| crystal | space group | case | functional | remark | result |
|---|---|---|---|---|---|
| Si3N4 | - | recoiling N atom, β-Si3N4 structure, off the threefold axes, bonded to 3 Si, 182-atom cell at 0 K, kicked about 3° off the line of one of its bonds, away from that neighbour, 54° from pointing at a bonded neighbour, 93° from the c axis, on a line that passes 0.2 Å from the N atom 4.2 Å ahead | r2SCAN molecular dynamics | not checked against measurements | excess energy of the relaxed damaged cell over the undamaged cell following a recoil of 20.6 eV 10.34 eV |
| silica | - | O recoil, α-quartz structure, bonded to 2 Si, 180-atom cell at 0 K, kicked along [-0.78 1 -0.22 -0.16], 89° from pointing at a bonded neighbour, on a line that passes 0.8 Å from the O atom 3.5 Å ahead, one trajectory after a recoil of 13.1 eV | RPBE on r2SCAN geometries | not checked against measurements | E_stored (relaxed defect configuration) 7.50 eV |
| magnesium oxide | Fm-3m | O recoil, bonded to 6 Mg, 184-atom cell at 0 K, kicked about 3° off [110], 44° from pointing at a bonded neighbour, on a line that passes 0.2 Å from the O atom 3.0 Å ahead, one trajectory after a recoil of 20.6 eV | PBEsol on r2SCAN geometries | not checked against measurements | E_stored (relaxed defect configuration) 9.32 eV |
| molybdenum disulfide | - | S recoil, 2H polytype, bonded to 3 Mo, 150-atom cell at 0 K, at r2SCAN+rVV10's lattice, kicked about 3° off [000-1], 128° from pointing at a bonded neighbour, on a line that passes 0.2 Å from the Mo atom 4.7 Å ahead, one trajectory after a recoil of 8.29 eV | HSE06 on r2SCAN geometries | not checked against measurements | E_stored (relaxed defect configuration) 6.07 eV |
| alumina | - | O recoil, corundum structure, bonded to 4 Al, 190-atom cell at 0 K, kicked about 3° off the line of one of its bonds, towards that neighbour, 3° from pointing at a bonded neighbour, 120° from the c axis, on a line that passes 0.1 Å from the Al atom 1.9 Å ahead, one trajectory after a recoil of 42.8 eV | r2SCAN | not checked against measurements | E_stored (relaxed defect configuration) 6.00 eV |
| aluminum nitride | P6₃mc | N recoil, wurtzite structure, bonded to 4 Al, 192-atom cell at 0 K, kicked along [0.11 0.08 -0.19 -1], 10° from pointing at a bonded neighbour, on a line that passes 0.3 Å from the Al atom 1.9 Å ahead, one trajectory after a recoil of 51.4 eV | HSE06 on r2SCAN geometries | not checked against measurements | E_stored (relaxed defect configuration) 9.31 eV |
| SiGe | F-43m | Ge recoil, bonded to 4 Si, 144-atom cell at 0 K, kicked along [0.17 -1 0.01], 48° from pointing at a bonded neighbour, on a line that passes 1.6 Å from the Si atom 4.3 Å ahead, one trajectory after a recoil of 18.8 eV | PBEsol on r2SCAN geometries | not checked against measurements | E_stored (relaxed defect configuration) 5.36 eV |
| HfO2 | - | recoiling O atom, monoclinic baddeleyite structure, axes a < b < c, β = 99°, bonded to 4 Hf, 192-atom cell at 0 K, kicked along [0.99 -1 -0.94], 71° from pointing at a bonded neighbour, on a line that passes 0.1 Å from the O atom 3.6 Å ahead, one trajectory after a recoil of 14.3 eV | PBEsol on r2SCAN geometries | not checked against measurements | E_stored (relaxed defect configuration) 4.86 eV |
| tungsten disulfide | - | S recoil, 2H polytype, bonded to 3 W, 150-atom cell at 0 K, at r2SCAN+rVV10's lattice, kicked about 3° off the line of one of its bonds, away from that neighbour, 98° from pointing at a bonded neighbour, 133° from the c axis, on a line that passes 0.3 Å from the S atom 4.8 Å ahead, one trajectory after a recoil of 9.95 eV | PBEsol on r2SCAN geometries | not checked against measurements | E_stored (relaxed defect configuration) 6.07 eV |
| SiC | P63mc | recoiling C atom, 4H polytype, on one of the polytype's inequivalent sites, bonded to 4 Si, 192-atom cell at 0 K, kicked about 3° off the line of one of its bonds, towards that neighbour, 3° from pointing at a bonded neighbour, 68° from the c axis, on a line that passes 0.1 Å from the Si atom 1.9 Å ahead, one trajectory after a recoil of 42.8 eV | r2SCAN | not checked against measurements | E_stored (relaxed defect configuration) 15.73 eV |
| gallium arsenide | F-43m | As recoil, bonded to 4 Ga, 144-atom cell at 0 K, kicked along [1 0.08 0.09], 55° from pointing at a bonded neighbour, on a line that passes 1.5 Å from the Ga atom 4.5 Å ahead | r2SCAN molecular dynamics | not checked against measurements | excess energy of the relaxed damaged cell over the undamaged cell following a recoil of 14.3 eV 7.17 eV |
| gallium nitride | P6₃mc | Ga recoil, wurtzite structure, bonded to 4 N, 192-atom cell at 0 K, kicked about 3° off the line of one of its bonds, away from that neighbour, 67° from pointing at a bonded neighbour, 72° from the c axis, on a line that passes 1.3 Å from the Ga atom 4.3 Å ahead | r2SCAN molecular dynamics | not checked against measurements | excess energy of the relaxed damaged cell over the undamaged cell following a recoil of 24.8 eV 11.76 eV |